Simulation summary

| Formula | Space group | Method | Result |
|---|---|---|---|
| Hf₄ZrMnSb₂ | I4/mcm | r2SCAN | Hf 5d orbital occupancy per atom 3.1; barycentre of the filled part of the Hf 5d band referenced to the Fermi energy -2.01 eV; Zr 4d orbital occupancy per atom 3.4; barycentre of the filled part of the Zr 4d band referenced to the Fermi energy -1.83 eV; Mn 3d orbital occupancy per atom 5.7; barycentre of the filled part of the Mn 3d band referenced to the Fermi energy -2.32 eV |
| Ba₂NbN₃ | Cmce | r2SCAN | Ba 5p orbital occupancy per atom 5.9; occupied Ba 5p band center relative to the valence band maximum -11.99 eV; Nb 4d orbital occupancy per atom 3.3; occupied Nb 4d band center relative to the valence band maximum -2.54 eV; N 2p orbital occupancy per atom 4.4; occupied N 2p band center relative to the valence band maximum -1.43 eV |
| orthorhombic tin tungstate | - | r2SCAN | Sn 5s orbital occupancy per atom 1.7; occupied Sn 5s band center relative to the valence band maximum -3.61 eV; Sn 5p orbital occupancy per atom 1.0; occupied Sn 5p band center relative to the valence band maximum -3.47 eV; W 5d orbital occupancy per atom 3.1; occupied W 5d band center relative to the valence band maximum -5.66 eV |
| CaCuAg | P6̄m2 | r2SCAN | Cu 3d orbital occupancy per atom 9.9; barycentre of the filled part of the Cu 3d band referenced to the Fermi energy -2.68 eV; Ag 4d orbital occupancy per atom 9.9; barycentre of the filled part of the Ag 4d band referenced to the Fermi energy -5.28 eV |
| platinum hexafluoride | Pnma | r2SCAN+rVV10 | Pt 5d orbital occupancy per atom 6.8; barycentre of the filled part of the Pt 5d band referenced to the Fermi energy -5.56 eV; F 2p orbital occupancy per atom 5.4; barycentre of the filled part of the F 2p band referenced to the Fermi energy -3.17 eV |
| Fr₂TlFeO₄ | I4̄ | r2SCAN+U | Tl 6s orbital occupancy per atom 0.8; occupied Tl 6s band center relative to the valence band maximum -5.35 eV; Tl 6p orbital occupancy per atom 0.9; occupied Tl 6p band center relative to the valence band maximum -3.15 eV; Fe 3d orbital occupancy per atom 5.7; occupied Fe 3d band center relative to the valence band maximum -4.72 eV |
| G-phase Mg₆Ni₁₆Si₇ | - | r2SCAN | Ni 3d orbital occupancy per atom 9.0; barycentre of the filled part of the Ni 3d band referenced to the Fermi energy -2.19 eV; Si 3p orbital occupancy per atom 3.4; barycentre of the filled part of the Si 3p band referenced to the Fermi energy -4.50 eV |
| Ba3Ti2TaO9 | P-3m1 | r2SCAN+U | Ba 5p orbital occupancy per atom 5.9; barycentre of the filled part of the Ba 5p band referenced to the Fermi energy -13.16 eV; Ti 3d orbital occupancy per atom 2.0; barycentre of the filled part of the Ti 3d band referenced to the Fermi energy -4.83 eV; Ta 5d orbital occupancy per atom 2.4; barycentre of the filled part of the Ta 5d band referenced to the Fermi energy -6.31 eV |
| KAc(NH₂)₄ | C2/c | r2SCAN | K 3p orbital occupancy per atom 6.0; occupied K 3p band center relative to the valence band maximum -12.83 eV; Ac 6d orbital occupancy per atom 1.1; occupied Ac 6d band center relative to the valence band maximum -2.24 eV; Ac 5f orbital occupancy per atom 0.4; occupied Ac 5f band center relative to the valence band maximum -1.79 eV |
| C28H46Li2N4 | P-1 | r2SCAN+rVV10 | C 2p orbital occupancy per atom 2.8; occupied C 2p band center relative to the valence band maximum -7.57 eV; N 2p orbital occupancy per atom 3.2; occupied N 2p band center relative to the valence band maximum -6.97 eV; H 1s orbital occupancy per atom 0.6; occupied H 1s band center relative to the valence band maximum -8.00 eV |
| C₅H₃ClCuN₂O₂ | Pc | r2SCAN+rVV10 | N 2p orbital occupancy per atom 3.2; occupied N 2p band center relative to the valence band maximum -5.28 eV; H 1s orbital occupancy per atom 0.6; occupied H 1s band center relative to the valence band maximum -6.31 eV; Cl 3p orbital occupancy per atom 5.6; occupied Cl 3p band center relative to the valence band maximum -1.53 eV |
| VCrAl | C2/m | r2SCAN | V 3d orbital occupancy per atom 3.9; occupied V 3d band center relative to the valence band maximum -1.49 eV; Cr 3d orbital occupancy per atom 5.1; occupied Cr 3d band center relative to the valence band maximum -1.95 eV; Al 3p orbital occupancy per atom 2.4; occupied Al 3p band center relative to the valence band maximum -3.36 eV |
| C₄H₅NO₂S₂ | P2₁2₁2₁ | r2SCAN+rVV10 | N 2p orbital occupancy per atom 3.7; occupied N 2p band center relative to the valence band maximum -6.49 eV; S 3p orbital occupancy per atom 4.1; occupied S 3p band center relative to the valence band maximum -2.43 eV |
| La3Rh4Sb4 | Immm | r2SCAN | La 5d orbital occupancy per atom 2.1; barycentre of the filled part of the La 5d band referenced to the Fermi energy -2.46 eV; La 4f orbital occupancy per atom 0.2; barycentre of the filled part of the La 4f band referenced to the Fermi energy -1.69 eV; Rh 4d orbital occupancy per atom 8.5; barycentre of the filled part of the Rh 4d band referenced to the Fermi energy -2.44 eV |
| C₁₂H₈F₂N₂ | P2₁/c | r2SCAN+rVV10 | C 2p orbital occupancy per atom 2.7; occupied C 2p band center relative to the valence band maximum -4.95 eV; H 1s orbital occupancy per atom 0.7; occupied H 1s band center relative to the valence band maximum -5.83 eV; N 2p orbital occupancy per atom 3.2; occupied N 2p band center relative to the valence band maximum -4.20 eV |
| YPt7 | Fm-3m | r2SCAN | Y 4d orbital occupancy per atom 2.2; barycentre of the filled part of the Y 4d band referenced to the Fermi energy -4.09 eV; Pt 5d orbital occupancy per atom 9.0; barycentre of the filled part of the Pt 5d band referenced to the Fermi energy -3.24 eV |
| C₃H₉AlCl₂OSi | P2₁/c | r2SCAN+rVV10 | Al 3p orbital occupancy per atom 0.7; occupied Al 3p band center relative to the valence band maximum -2.79 eV; H 1s orbital occupancy per atom 0.8; occupied H 1s band center relative to the valence band maximum -4.76 eV; Si 3p orbital occupancy per atom 1.6; occupied Si 3p band center relative to the valence band maximum -3.74 eV |
| CaRuIrGe₂ | I4̄m2 | r2SCAN | Ru 4d orbital occupancy per atom 7.6; barycentre of the filled part of the Ru 4d band referenced to the Fermi energy -2.23 eV; Ir 5d orbital occupancy per atom 8.2; barycentre of the filled part of the Ir 5d band referenced to the Fermi energy -3.00 eV; Ge 4s orbital occupancy per atom 1.4; barycentre of the filled part of the Ge 4s band referenced to the Fermi energy -9.37 eV |
| Hf₄AlGe | P4/mcc | r2SCAN | Hf 5d orbital occupancy per atom 3.0; barycentre of the filled part of the Hf 5d band referenced to the Fermi energy -1.35 eV; Al 3p orbital occupancy per atom 2.5; barycentre of the filled part of the Al 3p band referenced to the Fermi energy -2.30 eV; Ge 4s orbital occupancy per atom 1.3; barycentre of the filled part of the Ge 4s band referenced to the Fermi energy -9.05 eV |
| C₁₂H₁₈BaN₈O₁₀ | C2 | r2SCAN+rVV10 | Ba 5p orbital occupancy per atom 6.0; occupied Ba 5p band center relative to the valence band maximum -10.82 eV; C 2p orbital occupancy per atom 2.6; occupied C 2p band center relative to the valence band maximum -5.49 eV; O 2p orbital occupancy per atom 4.6; occupied O 2p band center relative to the valence band maximum -3.53 eV |
| Ba₂TiSnO₆ | Fm3̄m | r2SCAN | Sn 5p orbital occupancy per atom 0.9; occupied Sn 5p band center relative to the valence band maximum -3.89 eV; O 2p orbital occupancy per atom 5.1; occupied O 2p band center relative to the valence band maximum -1.84 eV |
| K2LaCdF8 | Pmmm | r2SCAN | K 3p orbital occupancy per atom 6.0; occupied K 3p band center relative to the valence band maximum -9.52 eV; La 5d orbital occupancy per atom 0.9; occupied La 5d band center relative to the valence band maximum -1.80 eV; La 4f orbital occupancy per atom 0.2; occupied La 4f band center relative to the valence band maximum -1.03 eV |
| LaMg2Al | Cmcm | r2SCAN | La 5d orbital occupancy per atom 2.6; barycentre of the filled part of the La 5d band referenced to the Fermi energy -1.60 eV; La 4f orbital occupancy per atom 0.1; barycentre of the filled part of the La 4f band referenced to the Fermi energy -1.12 eV; Al 3p orbital occupancy per atom 3.1; barycentre of the filled part of the Al 3p band referenced to the Fermi energy -1.79 eV |
| TiV₅Fe₆ | Cmmm | r2SCAN | Ti 3d orbital occupancy per atom 3.0; barycentre of the filled part of the Ti 3d band referenced to the Fermi energy -2.24 eV; V 3d orbital occupancy per atom 3.9; barycentre of the filled part of the V 3d band referenced to the Fermi energy -2.39 eV; Fe 3d orbital occupancy per atom 6.7; barycentre of the filled part of the Fe 3d band referenced to the Fermi energy -2.94 eV |